Simulation summary

compound  symmetry  functional  remark  result
Ni2AlB2  Cmmm  PBEsol  -  enthalpy of formation -0.27 eV/atom
KCuC2  P42/mmc  r2SCAN  doubtful  hole conductivity effective mass (directional harmonic mean) 1.018 m_e